Computed values

We ran PBEsol on monoclinic SiC (Cm) and found that its calculated density is 3.057 g cm⁻³, its mean NN distance is 1.745 angstrom, its cell length a is 10.46 angstrom, its b is 2.940 angstrom, its c-axis lattice parameter is 5.703 angstrom and its lattice angle β of the conventional cell is 96.40 degrees. When SiC (mixed 4H and 6H, P63mc) is measured, the density is 3.21 g/cm³ (ceramic, sintered with 1.5 wt% C added, about 0.6 wt% O in powder).

We ran PBEsol on HfTi3Si4 (P21/m) and found that its calculated density is 5.977 g cm⁻³, its mean NN distance is 2.491 angstrom, its cell length a is 6.575 angstrom, its b is 3.655 angstrom, its c-axis lattice parameter is 10.05 angstrom and its lattice angle β of the conventional cell is 90.55 degrees.

When ScSn2BiO6 (P4/mmm) is calculated with PBEsol, the calculated density is 6.970 g cm⁻³, the mean NN distance is 2.182 angstrom, the cell length a is 4.129 angstrom, the c-axis lattice parameter is 8.208 angstrom and the mean distance d_avg of the 12 nearest atoms from the Sn site is 2.926 angstrom.

We ran PBE on cubic Hf (Fm-3m) and found that its calculated density is 13.20 g cm⁻³, its mean NN distance is 3.167 angstrom, its cell length a is 4.479 angstrom and its minimum nearest-neighbour distance for Hf is 3.167 angstrom. Experiment gives Hf (hex, P63/mmc) a density of 13.1 g/cm³.

When orthorhombic LiAgSiO3 (Pmm2) is calculated with PBE, the calculated density is 4.045 g cm⁻³, the mean NN distance is 1.784 angstrom, the cell length a is 2.924 angstrom, the b is 10.35 angstrom, the c-axis lattice parameter is 5.179 angstrom and the mean distance d_avg of the 3 nearest atoms from the Si site is 1.656 angstrom.

When tetragonal Nb2CN (P4/mmm) is calculated with PBEsol, the calculated density is 8.187 g cm⁻³ and the mean NN distance is 2.205 angstrom.

When rhombohedral Pb7S4Se3 (R-3m) (R-3m order with 14% unlike pairs) is calculated with PBEsol, the calculated density is 8.049 g cm⁻³, the mean NN distance is 2.984 angstrom, the cell length a is 4.230 angstrom and the c-axis lattice parameter is 72.52 angstrom.

When trigonal ScTiAl2O6 (P-3m1) is calculated with PBEsol, the calculated density is 3.992 g cm⁻³, the mean NN distance is 1.905 angstrom, the cell length a is 3.158 angstrom, the c-axis lattice parameter is 11.69 angstrom and the mean distance d_avg of the 6 nearest atoms from the Ti site is 2.088 angstrom.